CuSiON (space group Pmc21), (110) surface / r2SCAN / surface energy: 1.75 J/m²